Formula	Space group	Functional	Result
MnRu2	Cmcm	r²SCAN	largest sphere-integrated spin magnetisation 3.39 Bohr magnetons
TlNiPuF6	P-31c	HSE06	calculated lowest direct bandgap 3.86 eV
LaScAg2	P4/mmm	r²SCAN	La 5d electron count per atom (filled states) 2.4; mean energy of the filled lanthanum 5d states measured from the Fermi level -1.49 eV; La 4f electron count per atom (filled states) 0.1; mean energy of the filled lanthanum 4f states measured from the Fermi level -1.25 eV; Sc 3d electron count per atom (filled states) 1.8; mean energy of the filled scandium 3d states measured from the Fermi level -1.77 eV
Mn2Pd4GaSb	R-3m	r²SCAN	CIE L* 71; colour parameter a* 6; CIELAB b* 4; C* (CIELAB color) 7
NaAg2Bi3S6	C2/m	r²SCAN	EFG tensor eigenvalue Vzz for Na 0.10 ×10²¹ V/m²; ηQ(Na) 0.03; magnitude of CQ(Na) 0.252 MHz; highest nuclear quadrupole resonance frequency of sodium 0.126 MHz; EFG tensor eigenvalue Vzz for Ag -0.65 ×10²¹ V/m²; ηQ(Ag) 0.65
LiCaNp2O8	C2/m	r²SCAN	Np-projected spin moment magnitude from a calculation with spin-orbit coupling 0.38 Bohr magnetons; net μ_spin (SOC) 0.85 μB per formula unit
Ru2AlP	Cmcm	r²SCAN	Ru 4d partial density of states at the Fermi level per eV per Ru atom 0.36; Al 3p partial density of states at the Fermi level per eV per Al atom 0.052; P 3p partial density of states at the Fermi level per eV per P atom 0.17
CsCdNpSe3	Cmcm	r2SCAN+rVV10	heat of formation -1.46 eV/atom
Rb2LaScS4	P2/m	r2SCAN+rVV10 shifted to the HSE06 gap	zero-frequency electronic refractive index 2.20; high-frequency dielectric constant 4.84; optical constant n at 589 nm 2.32; long-wavelength Δn 0.121; birefringence Δn at 589 nm 0.160; νd 12
Sc3IrGaAl2Ge2	Amm2	r²SCAN	shortest Ir–Al bond length 2.55 angstrom; shortest Al–Ge bond length 2.60 angstrom; shortest Ga–Ge bond length 2.60 angstrom; shortest Sc–Ir bond length 2.73 angstrom
Zr4NiGe	I422	r²SCAN	EFG tensor eigenvalue Vzz for Zr 7.16 ×10²¹ V/m²; ηQ(Zr) 0.63; magnitude of CQ(Zr) 30.5 MHz; highest nuclear quadrupole resonance frequency of zirconium 8.58 MHz; EFG tensor eigenvalue Vzz for Ni -1.83 ×10²¹ V/m²; ηQ(Ni) 0.00
K3VO3Se	R3c	r²SCAN	shortest V–O bond length 1.69 angstrom; shortest V–Se bond length 2.39 angstrom; shortest K–O bond length 2.73 angstrom